Computed values

MgTiSCl<sub>3</sub> (space group Pc, monoclinic) by r²SCAN+U+rVV10 => density 2.67 g/cm³, energy above competing phases 33 meV/atom
KCoCl<sub>4</sub> (space group F222, orthorhombic) by r²SCAN+U => formation energy -1.17 eV/atom
SrMoO<sub>4</sub> (space group P-4, tetragonal) by DFT (r2SCAN) => net magnetic moment 0.00 μB/atom
Fe<sub>3</sub>CrO<sub>6</sub> (space group P-1, triclinic) by r²SCAN+U => density 5.22 g/cm³, energy above competing phases 5 meV/atom
Cr<sub>4</sub>Mn<sub>5</sub>Sn<sub>2</sub> (space group R-3m, rhombohedral) by DFT (PBEsol) => density 8.88 g/cm³, states at Fermi level 0.82 per eV per atom
CsCrCl<sub>3</sub> (space group Cc, monoclinic) by r²SCAN+U => largest atomic moment 3.46 μB, magnetisation 0.00 T, lead of parallel spins over the best other order -12 meV per magnetic atom; vs expt.: CsCrCl3 (phase not stated): ordered moment 3.2 μB (for Cr, neutron diffraction)
ScMn<sub>2</sub>Fe<sub>4</sub>Ga<sub>2</sub>Ge<sub>2</sub>Si<sub>2</sub> (space group Immm, orthorhombic) by DFT (r2SCAN) => computed band gap 0.00 eV
AgSe3S6 (space group C2) by DFT (PBE) => density 2.69 g/cm³, energy above competing phases 45 meV/atom, cohesive energy 2.84 eV/atom
Cu<sub>2</sub>CrSnSe<sub>4</sub> (space group Pm, monoclinic) by DFT (r2SCAN) => volume 21.3 Å³/atom
Na<sub>2</sub>O (space group I4/mmm, tetragonal) by DFT (r2SCAN) => density 2.48 g/cm³, energy above competing phases 47 meV/atom, cohesive energy 2.97 eV/atom; vs expt.: Na2O (Fm-3m): density 2.36 g/cm³, cohesive energy 3.03 eV per atom (heats of formation)
CuIrS3 (space group P3m1) by DFT (r2SCAN) => shear modulus 59 GPa, Young's modulus 153 GPa
Zn<sub>2</sub>GeSe<sub>4</sub> (space group I-42m, tetragonal) by hybrid DFT (HSE06) => computed least direct gap 2.55 eV